Relaxed structures from a DFT study of these cases:
- a Ga vacancy with added 2 H near the interface of Al2O3 on GaN(0001)
- a Ga vacancy near the interface of Al2O3 on GaN(0001)

They can include metastable forms and reference structures, such as a clean host or a free molecule. Learned potentials proposed many of the starting structures, and made any amorphous part.

A periodic cell (Al52Ga74H6N75O79, charge -1), relaxed in HSE06:
286
Lattice="11.4785 0 0 -0.4415 11.47 0 -0.3313 -0.3754 23.6772" pbc="T T T"
N 7.85 5.515 0.039
N 0.782 10.103 0.024
N 8.73 2.469 0.107
N 2.521 4.018 0.087
N 10.943 4.806 0.093
N 6.949 8.566 0.144
N 6.529 0.186 0.228
N 0.326 1.703 0.187
N 4.738 6.28 0.162
N 1.674 7.079 0.246
N 3.895 9.378 0.181
N 10.032 7.849 0.288
N 9.142 10.896 0.285
Ga 5.149 1.499 0.672
Ga 2.149 2.207 0.7
Ga 7.347 3.755 0.669
Ga 2.533 10.641 0.737
Ga 8.289 0.747 0.848
Ga 10.466 3.035 0.753
Ga 4.304 4.487 0.755
Ga 1.207 5.259 0.79
Ga 9.57 6.017 0.792
Ga 6.544 6.764 0.77
Ga 3.469 7.587 0.816
Ga 0.331 8.372 0.828
Ga 5.658 9.843 0.824
Ga 10.956 11.352 0.792
Ga 8.671 9.091 0.884
N 5.174 1.464 2.658
N 2.105 2.225 2.664
N 10.49 3 2.707
N 7.385 3.751 2.67
N 4.298 4.513 2.713
N 1.216 5.286 2.732
N 9.604 6.037 2.743
N 6.519 6.809 2.728
N 3.426 7.584 2.747
N 2.53 10.645 2.695
N 10.943 11.397 2.732
N 8.274 0.715 2.772
N 0.344 8.354 2.756
N 8.709 9.109 2.801
N 5.637 9.877 2.756
Ga 3.42 0.956 3.344
Ga 0.344 1.726 3.341
Ga 5.629 3.236 3.333
Ga 6.493 0.206 3.369
Ga 8.718 2.508 3.364
Ga 2.537 4.002 3.358
Ga 10.933 4.776 3.384
Ga 7.833 5.523 3.356
Ga 4.75 6.298 3.36
Ga 1.66 7.069 3.397
Ga 10.053 7.826 3.391
Ga 6.943 8.591 3.407
Ga 3.854 9.38 3.374
Ga 0.79 10.13 3.404
Ga 9.164 10.903 3.384
N 6.501 0.205 5.317
N 3.413 0.968 5.289
N 0.339 1.732 5.295
N 8.731 2.494 5.323
N 5.634 3.248 5.293
N 2.53 4.014 5.316
N 10.935 4.779 5.337
N 7.84 5.541 5.307
N 4.748 6.315 5.311
N 1.655 7.072 5.332
N 10.052 7.837 5.327
N 6.952 8.613 5.345
N 3.852 9.38 5.311
N 0.773 10.135 5.332
N 9.163 10.905 5.327
Ga 11.38 -0.055 5.924
Ga 7.397 3.764 5.945
Ga 4.305 4.526 5.924
Ga 6.52 6.82 5.945
Ga 8.273 0.702 5.954
Ga 5.166 1.469 5.955
Ga 2.1 2.226 5.964
Ga 10.503 2.995 5.969
Ga 1.218 5.301 5.994
Ga 9.606 6.061 5.966
Ga 3.414 7.599 5.953
Ga 8.738 9.111 5.966
Ga 5.609 9.89 5.966
Ga 2.526 10.656 6.028
Ga 0.337 8.361 6.051
N 11.337 -0.001 7.877
N 8.285 0.689 7.913
N 5.185 1.5 7.906
N 2.1 2.232 7.932
N 10.515 2.979 7.935
N 7.409 3.763 7.898
N 4.313 4.541 7.873
N 9.583 6.032 7.912
N 6.531 6.834 7.89
N 3.418 7.6 7.901
N 0.31 8.284 7.932
N 8.755 9.107 7.916
N 5.634 9.896 7.912
N 2.59 10.697 7.903
N 1.223 5.274 7.965
H 0.134 10.775 8.109
Ga 6.493 0.218 8.538
Ga 8.733 2.475 8.518
Ga 5.633 3.268 8.496
Ga 2.57 4.007 8.531
Ga 7.836 5.553 8.539
Ga 4.752 6.34 8.477
Ga 6.972 8.638 8.499
Ga 3.803 9.42 8.515
Ga 3.41 0.923 8.557
Ga 0.362 1.715 8.607
Ga 10.904 4.788 8.559
Ga 1.636 7.131 8.551
Ga 10.099 7.818 8.562
Ga 9.177 10.883 8.557
H 0.88 9.907 9.697
N 5.631 3.285 10.443
N 4.781 6.349 10.408
N 6.993 8.691 10.438
N 6.475 0.27 10.514
N 8.737 2.477 10.461
N 2.603 3.998 10.51
N 10.871 4.771 10.547
N 7.806 5.554 10.505
N 10.061 7.768 10.539
N 3.854 9.397 10.482
N 9.222 10.909 10.509
N 3.392 0.965 10.558
N 0.343 1.661 10.621
N 1.695 7.046 10.568
N 0.814 10.018 10.715
Ga 7.402 3.748 11.026
Ga 1.22 5.239 10.992
Ga 8.281 0.695 11.149
Ga 5.138 1.553 11.115
Ga 10.467 2.963 11.118
Ga 4.376 4.597 11.064
Ga 6.514 6.897 11.053
Ga 3.482 7.611 11.075
Ga 8.779 9.127 11.071
Ga 5.629 9.928 11.05
Ga 2.103 2.25 11.184
Ga 2.576 10.643 11.207
Ga -0.082 -0.165 11.295
Ga 9.52 6.045 11.262
Ga 0.323 8.214 11.264
H 8.321 0.665 12.69
O 1.131 5.024 12.835
O 6.603 7.411 12.817
O 4.752 2.081 12.949
O 7.346 3.406 12.864
O 4.782 4.826 12.922
O 3.878 7.52 12.884
O 9.088 9.013 12.909
O 5.346 9.962 12.882
O 1.894 2.462 13.11
O 10.414 3.014 13.051
O 8.998 6.168 13.114
O -0.237 10.782 13.105
O 2.599 10.902 13.098
O 0.239 7.911 13.171
Al 8.162 7.713 13.65
Al 5.701 3.436 13.748
Al 0.531 3.576 13.78
Al 5.326 8.345 13.802
Al 8.76 2.919 13.883
Al 4.002 6.097 13.924
Al 0.835 6.407 13.902
Al 4.186 10.783 13.964
Al 3.347 2.197 14.104
Al 10.58 9.255 14.05
Al 1.137 11.229 14.319
O 8.673 1.338 14.729
O -0.376 5.448 14.74
O 2.411 6.216 14.77
O 5.523 0.478 14.945
Al 9.326 5.778 14.909
O 6.974 8.619 14.856
O 4.159 3.558 14.982
O 5.108 6.849 15.036
O 4.251 9.359 14.997
O 9.581 7.675 15.099
O 3.073 0.786 15.179
O 0.424 0.873 15.171
O 6.701 2.979 15.209
O 9.021 4.028 15.182
O 0.74 9.718 15.244
O 9.473 10.264 15.214
Al 10.156 0.517 15.365
O 0.841 3.423 15.52
Al 7.034 1.152 15.553
O 7.519 5.92 15.66
Al 8.008 9.607 15.939
Al 6.512 7.311 16.123
Al 7.501 4.21 16.31
Al -0.126 4.811 16.447
Al 4.493 0.831 16.489
Al 2.354 6.41 16.541
O 7.266 11.071 16.515
Al 0.544 1.997 16.669
Al 4.355 3.921 16.717
Al 4.024 9.096 16.683
O 2.507 8.165 16.85
O 10.296 1.36 16.884
O 9.742 5.769 16.946
Al 0.981 9.178 16.891
O 0.747 6.193 17.012
Al 9.635 7.546 17.023
O 7.981 8.25 17.092
O 6.15 1.398 17.155
O 3.826 2.341 17.298
O 5.309 8.018 17.345
O 5.932 4.483 17.362
O 3.277 5.185 17.412
O 10.797 8.848 17.416
O 3.948 10.729 17.425
O -0.214 3.479 17.671
O 8.491 3.775 17.794
Al 7.166 0.347 18.042
O 1.482 1.393 18.108
Al 9.612 2.456 18.069
O 1.557 9.88 18.476
Al 9.082 5.321 18.677
O 8.487 1.17 18.761
Al 3.29 2.328 18.976
O 9.718 7.199 18.983
Al 5.06 7.666 19.067
Al 10.263 9.274 19.096
Al 1.504 -0.007 19.21
Al 5.892 4.634 19.184
O 5.894 10.784 19.211
O 2.103 3.67 19.343
O 8.669 10.091 19.342
Al 4.072 10.652 19.335
O -0.649 10.992 19.299
Al 2.924 5.301 19.368
O 4.645 6.004 19.425
O 3.732 8.811 19.387
Al 0.27 3.441 19.455
O 1.684 6.641 19.484
O 3.383 0.608 19.588
O 10.546 2.139 19.605
O 10.648 4.926 19.602
Al 1.931 8.446 19.644
Al 9.836 0.466 19.69
O 4.792 3.285 19.674
O 7.533 5.206 19.692
Al -0.19 6.65 19.809
O 6.479 8.098 19.938
Al 7.095 9.687 19.86
O 0.11 8.5 20.067
O 1.565 -0.265 21.128
O 6.713 2.095 21.349
O 0.541 3.614 21.343
O 3.047 5.122 21.299
O 3.964 10.622 21.302
O 9.275 0.607 21.418
O 3.396 2.286 21.545
O 5.801 4.782 21.534
O 2.03 8.673 21.458
Al 5.229 2.956 21.56
O 8.936 3.861 21.594
Al 7.594 5.137 21.642
O 10.804 6.363 21.575
O 7.223 9.757 21.628
Al 3.155 0.46 21.668
O 8.016 6.928 21.719
O 4.812 7.649 21.733
O 10.015 9.272 21.733
Al 0.462 9.603 21.754
Al 8.33 2.135 21.896
Al 2.235 3.644 21.883
Al 10.591 4.548 21.86
Al 6.619 8.069 21.887
Al 4.47 5.899 21.978
Al 3.651 9.014 22.009
Al 9.623 7.538 22.142
Al 8.742 10.469 22.15
H -0.023 1.31 22.845
H 6.234 -0.217 22.887
H 1.331 6.73 22.906
N 3.084 0.523 23.642
N 5.248 2.882 23.651
